Calculated properties

Task: estimate the TASK result for P on the Se site (site 2 of 2) in W2SeTe3 (Cm) (1 out of 4).
Answer: theoretical widest gap near the Fermi level 0.540 eV and theoretical gap between filled and empty levels 0.000 eV